DFT results

compound, symmetry, method, result
P3Te2O12, R-3, DFT-HSE06, size of the largest magnetic moment inside any tellurium atomic sphere 0.15 μ_B
La2FeCrO6, P21/c, DFT-HSE06, size of the largest magnetic moment inside any iron atomic sphere 4.02 μ_B; size of the largest magnetic moment inside any chromium atomic sphere 2.36 μ_B
C32H22CuN8O4S4, P1, DFT-HSE06, size of the largest magnetic moment inside any copper atomic sphere 0.47 μ_B
MgFeF4, P-1, DFT-HSE06, size of the largest magnetic moment inside any iron atomic sphere 3.42 μ_B